PET-OMAD-S (machine-learned potential) run on InBiS, point defect Se_S in a sheet, substitution level 1/12 finished: substitution energy = 0.08 eV
PBEsol run on MoAl5 (space group P6322), point defect Ru_Al (site 2 of 3), substitution level 1/40 finished: substitution energy = 0.28 eV
TM run on Ti2MoGa2 (space group P4/mbm), point defect Ge_Ga, substitution level 1/12 (remark: doubtful: it includes the strain energy of another functional's geometry) finished: substitution energy = -0.88 eV
HSE06 run on Nb2O2F3 (space group C2/c), point defect Cl_O, substitution level 1/8 (remark: doubtful: a missing or small moment may come from starting with too little spin, or none) finished: substitution energy = 4.03 eV
rVV10 run on 1T-titanium disulphide (space group P-3m1), point defect Ca_Ti, substitution level 1/9 finished: substitution energy = 1.59 eV
LDA run on TiNi3Si8 (space group R-3m), Co substituting for Ni (site 2 of 2), 1 in 12 (remark: doubtful: it includes the strain energy of another functional's geometry) finished: substitution energy = -0.80 eV
HSE06 run on C14 TaCo2 (space group P63/mmc), Zn substituting for Co (site 1 of 2), 1 in 24 (remark: doubtful) finished: substitution energy = -0.14 eV
r²SCAN run on La5AgPb3 (space group P63/mcm), point defect Sr_La (14-fold site), substitution level 1/20 finished: substitution energy = 0.07 eV